Task: estimate the rev-vdW-DF2 result for Nb(CH3O) adsorbed on Si-terminated NbSi2(10-12).
Answer: smallest bond length between Nb of the adsorbate and Si of the surface 2.57 Å, shortest bond between an Nb atom of the adsorbate and an Nb atom of the surface 3.23 Å, C–H bond length in the adsorbate 1.10 Å, Nb–O bond length in the adsorbate 1.88 Å and C–O bond length in the adsorbate 1.41 Å